Computed values

Si20BC18N [Pmm2, No. 25] | DFT-r2SCAN | shear modulus: 198 GPa | Young's modulus: 457 GPa
Mg3KGeAs [P4/nmm, No. 129] | DFT-r2SCAN | net moment: 0.00 μB/atom
V3ON [R-3, No. 148] | DFT-r2SCAN | volume: 9.9 Å³/atom
Al3Tl4Ge3O12F [P-43n, No. 218], (110) surface plane | DFT-r2SCAN | surface energy: 1.03 J/m2
NiBaO3 [P6_3cm, No. 185], temperature: 300 | Boltzmann equation in r²SCAN | mean lattice thermal conductivity at 300 K by the Boltzmann equation in r2SCAN: 14.25 W/(m K) | lattice thermal conductivity in r2SCAN at 300 K in the worst direction: 2.58 W/(m K) | ratio of the lattice thermal conductivity in r2SCAN at 300 K in the best direction to that in the worst: 14.6 | mean width of the phonons, as a share of their frequency, in r2SCAN at 300 K: 1.5 % | share of the lattice thermal conductivity that is tunnelling between modes at 300 K by the Boltzmann equation in r2SCAN: 6.03 %
ordered In0.5Ga0.5Se [P-6m2, No. 187] | r²SCAN+rVV10 | shear modulus: 17 GPa | Young's modulus: 43 GPa
Au2BaSiTe4 [I222, No. 23] | r²SCAN+rVV10 | density: 6.84 g/cm³ | energy above competing phases: 39 meV/atom | cohesive energy: 3.67 eV/atom
La2Cu2O5 [Pbam] | DFT-r2SCAN | net moment: 0.00 μB/atom